gas-phase ligand-exchange reaction GaH(CH3)2 + AlH3 → GaH2(CH3) + AlH2(CH3) by PBE0-D3(BJ)//ωB97X-D3(BJ) (remark: not checked against measurements) → reaction enthalpy at 298 K -12.4 kJ/mol